formula; symmetry; case; method; remark; result
Hg6S5Se; P31m; in the Cd6S5Se lattice; HSE06; -; calculated lowest direct band-gap energy E_dir 0.428 eV
CdSnSe2; P4/mmm; -; PBEsol; -; "D(E) averaged from about 0.2 eV below to about 0.2 eV above EF 0.193 states/eV per atom; average vF 7.410 10⁵ m/s"
Cr3Si-type Nb3Pt; -; -; LDA; -; enthalpy of formation -0.43 eV atom⁻¹
ordered Mg0.5Hg0.5S; Pmn2_1; -; HSE06; without LO-TO splitting; top zone-centre optical mode 362 cm^-1